We ran DFT-r2SCAN on RhPtZn [Cm] and found that its nearest-neighbour bond length d(Pt–Zn) is 2.57 angstrom and its nearest-neighbour bond length d(Rh–Zn) is 2.60 angstrom.

We ran DFT-HSE06 on Rb2TcBr6 [Fm-3m, #225] and found that its calculated Eg^dir is 2.59 eV.

We ran DFT-r2SCAN on KTaB2O6 [Pmn2_1, #31] and found that its linear pressure coefficient of Eg is 41.3 meV/GPa, its calculated V(dE_g/dV) is -2.02 eV, its calculated derivative of the smallest direct gap with respect to ln V is -2.33 eV and its incompressibility K is 49.0 GPa.

We ran DFT-r2SCAN on ScMgAl2 [Cmcm, #63] and found that its absorption cross section per particle volume (C_abs/V) for a small sphere immersed in water, 400 to 700 nm is 13 μm²/μm³ and its absorption cross section per particle volume (C_abs/V) for a small sphere immersed in water, 700 to 1350 nm is 4.9 μm²/μm³.

When TaCoRhPd [Pmmm, #47] is calculated with DFT-r2SCAN, the Fermi-level DOS including spin-orbit effects is 0.36 per eV per atom.

We ran DFT-r2SCAN on BaNbO(IO3)5 [Cc, #9] and found that its E_above_hull is 0.0 meV per atom, its atomization energy per atom is 3.61 eV atom⁻¹, its density ρ is 5.12 g/cm³ and its DFT+SOC formation energy is -0.982 eV atom⁻¹.

We ran DFT-r2SCAN on ScMo [P4/nmm, #129] and found that its maximum ρλ over the transport axes is 25.9 ×10⁻¹⁶ Ω m².

When TlYSe2 [R-3m, #166] is calculated with r²SCAN+rVV10, the Tl 6s PDOS per atom integrated over occupied states is 1.9, the VBM-referenced center of mass of the occupied Tl 6s partial DOS is -4.98 eV, the Tl 6p PDOS per atom integrated over occupied states is 0.9, the Y 4d PDOS per atom integrated over occupied states is 1.8, the Se 4p PDOS per atom integrated over occupied states is 4.7 and the VBM-referenced center of mass of the occupied Se 4p partial DOS is -2.69 eV.

We ran r²SCAN+rVV10 on RbHg2InI4 [P1] and found that its calculated Eg^dir is 2.34 eV and its calculated energy gap including spin-orbit interaction is 2.25 eV.

We ran DFT-r2SCAN on Ba2MgIn3Al4 [P-4m2, #115] and found that its absorption cross section per particle volume (C_abs/V) for a small sphere immersed in water, 400 to 700 nm is 11 μm²/μm³ and its absorption cross section per particle volume (C_abs/V) for a small sphere immersed in water, 700 to 1350 nm is 4.9 μm²/μm³.

When Nb12RuIn3 [Pmmm] is calculated with DFT-r2SCAN, the Nb 4d PDOS per atom integrated over occupied states is 4.2, the Nb 4d-band center vs. EF (occupied states) is -1.91 eV, the Ru 4d PDOS per atom integrated over occupied states is 7.1, the Ru 4d-band center vs. EF (occupied states) is -2.70 eV, the In 5s PDOS per atom integrated over occupied states is 1.0 and the In 5s-band center vs. EF (occupied states) is -6.56 eV.

When RbHg2InTe4 [I222] is calculated with r²SCAN+rVV10 shifted to the HSE06 gap, the refractive index along the a axis at 589 nm is 3.62, the b-axis refractive index at 589 nm is 3.21 and the refractive index for 589 nm light polarised parallel to the c-axis is 2.66.

We ran DFT-r2SCAN on Ca4H5Si3B5O20 [P1] and found that its energy offset between the first and second valence bands is 0.07 eV.

We ran DFT-r2SCAN on Ac2CuUS6 [C2/m, #12] and found that its hole band mass in a direction inclined at 4° to [001] is 2.6 m0, its mh* along b is 3.0 m0 and its effective hole mass along a direction tilted 4° from the normal to the b–c plane is 11 m0.

When C17H9Cl2NO3Zn [P-1, #2] is calculated with r²SCAN+SOC, the VB spin splitting is 0.00 meV, the VB spin-splitting coefficient α is 0.00 eV Å, the conduction band spin-splitting energy is 0.00 meV and the conduction-band spin-splitting coefficient α is 0.00 eV Å.

When Ac2NpPuN6 [P2_1/c, #14] is calculated with DFT-r2SCAN, the Ac 6d PDOS per atom integrated over occupied states is 1.2, the VBM-referenced center of mass of the occupied Ac 6d partial DOS is -2.83 eV, the Ac 5f PDOS per atom integrated over occupied states is 0.4, the VBM-referenced center of mass of the occupied Ac 5f partial DOS is -2.54 eV, the Np 6d PDOS per atom integrated over occupied states is 1.9 and the VBM-referenced center of mass of the occupied Np 6d partial DOS is -3.35 eV.

When Pt6AgSb [Fm-3m, #225] is calculated with DFT-r2SCAN, the mean Bader charge on platinum atoms is -0.25 e, the mean Bader charge on silver atoms is 0.33 e and the mean Bader charge on antimony atoms is 1.14 e.

When Rb3CeSc3Se8 [R-3m, #166] is calculated with r²SCAN+rVV10, the Vzz(Rb) is -5.91 ×10²¹ V/m², the η of the EFG at Rb is 0.62, the Rb NQCC (absolute value) is 19.1 MHz, the frequency of the uppermost Rb NQR line is 10.1 MHz, the Vzz(Ce) is 5.68 ×10²¹ V/m² and the η of the EFG at Ce is 0.00.

We ran DFT-r2SCAN on La2Au3Zn2 [Cmcm, #63] and found that its absorption cross section per particle volume (C_abs/V) for a small sphere immersed in water, 400 to 700 nm is 24 μm²/μm³ and its absorption cross section per particle volume (C_abs/V) for a small sphere immersed in water, 700 to 1350 nm is 4.8 μm²/μm³.

When La2MgAl3 [R-3m] is calculated with DFT-r2SCAN, the absorption cross section per particle volume (C_abs/V) for a small sphere immersed in water, 400 to 700 nm is 14 μm²/μm³ and the absorption cross section per particle volume (C_abs/V) for a small sphere immersed in water, 700 to 1350 nm is 4.0 μm²/μm³.

We ran DFT-r2SCAN on CsRbBeF4 [P2_1/m, #11] and found that its electron eff. mass (32° off the (100) normal) is 0.47 m0, its b-axis electron effective mass is 0.51 m0 and its me* (32° from [001]) is 0.59 m0.

When ScRhIrZn [Pmmm, #47] is calculated with DFT-r2SCAN, the Sc 3d partial density of states at the Fermi level per eV per Sc atom is 0.23, the Rh 4d partial density of states at the Fermi level per eV per Rh atom is 0.45, the Ir 5d partial density of states at the Fermi level per eV per Ir atom is 0.36 and the Zn 3d partial density of states at the Fermi level per eV per Zn atom is 0.014.

We ran DFT-r2SCAN on Sc3Hf5N8 [R-3m, #166] and found that its ħω_p (intraband, unscreened) is 6.93 eV, its minimum unscreened plasma energy over polarizations is 6.83 eV, its lowest plasmon energy is 2.77 eV, its width of the transparent region above the plasmon frequency is 0.27 eV, its Q_LSP (−ε′/ε″) at 633 nm is 9.1 and its opaque-surface solar absorptance α_sol is 17 %.

When Ba3PbBr8 [I4/mmm, #139] is calculated with r²SCAN+rVV10, the effective mass of electrons in the (001) plane is 0.65 m0 and the electron effective mass along c is 18 m0.

We ran DFT-r2SCAN on Ca6Ir5Al7 [P63/mcm] and found that its plasma frequency is 2.13 eV, its rms band velocity at the Fermi level is 2.06 ×10⁵ m/s, its ρλ is 25.0 ×10⁻¹⁶ Ω m², its ħω_p,min is 2.12 eV, its maximum plasma frequency is 2.14 eV and its electrical resistivity times electron mean free path (ρ·λ) for transport along the best axis is 24.6 ×10⁻¹⁶ Ω m².

When Sc4SbTe4 [C2/m, #12] is calculated with r²SCAN+rVV10, the absorption cross section per particle volume (C_abs/V) for a small sphere immersed in water, 400 to 700 nm is 12 μm²/μm³ and the absorption cross section per particle volume (C_abs/V) for a small sphere immersed in water, 700 to 1350 nm is 3.8 μm²/μm³.

We ran DFT-r2SCAN on Mg2HfNb3N6 [C2/m, #12] and found that its Fermi-level DOS including spin-orbit effects is 0.28 per eV per atom and its binding energy per atom relative to free atoms (SOC included) is 6.16 eV atom⁻¹.

We ran r²SCAN+rVV10 shifted to the HSE06 gap on Sb2Te3 [C2/m, #12] and found that its b-axis refractive index at 589 nm is 5.36, its refractive index at 589 nm in a direction 30° from the a axis is 3.38 and its n (λ = 589 nm, E at 35° to c) is 6.55. In the lab, Sb2Te3 (trigonal, R-3m) shows a refractive index of 9.

When Cs2LiCaCl5 [Cmc2_1, #36] is calculated with r²SCAN+rVV10, the energy offset between the first and second valence bands is 0.00 eV.

We ran DFT-r2SCAN on CuPO4 [I-4, #82] and found that its formation energy per atom is -1.53 eV atom⁻¹.

We ran r²SCAN+U on BiNiIn2O6 [R3, #146] and found that its magnetic moment is 0.11 μB per atom.

We ran r²SCAN+SOC on Cs2ThMo3O12 [Pnnm, #58] and found that its VB spin splitting is 0.00 meV, its VB spin-splitting coefficient α is 0.00 eV Å, its conduction band spin-splitting energy is 0.00 meV and its conduction-band spin-splitting coefficient α is 0.00 eV Å.